Calculations on Mg2PBr (space group #156) with PET-MAD-S 1.6 (machine-learned potential) yield a lowest q = 0 optical phonon frequency ν_opt (minus sign if imaginary) of 79.09 cm-1.

With SevenNet-l3i5 (machine-learned potential), we obtain for ZrMoN2 (space group #166) a lowest q = 0 optical phonon frequency ν_opt (minus sign if imaginary) of -182.2 cm-1.

Calculations on B2 MgAg with LDA (VWN) yield a density of states within about 0.2 eV of the Fermi energy of 0.287 states/eV per atom, a ⟨vF⟩ of 12.64 10⁵ m/s, an orientationally averaged unscreened plasma frequency of 8.417 eV and a ρ0λ averaged over transport directions of 9.284 10⁻¹⁶ Ω m².

Calculations on TaV2 Laves phase (space group #227) with WC yield a density of states within about 0.2 eV of the Fermi energy of 1.308 states/eV per atom.